At the PET-OMat-S (machine-learned potential) level, hcp Ru(10-10) surface (P63/mmc, hexagonal) (film thickness 4.6 Å) shows a surface formation energy of 2.8 J/m2.

At the DFT-PBEsol level, the (110) surface of zinc-blende GaP (F-43m) (7.7 Å film) shows a surface formation energy of 0.9 J/m2. Measurements on the (110) surface of GaP (F-43m) find a surface energy of 0.94 J/m² ((110) face, fracture energy, fracture experiments).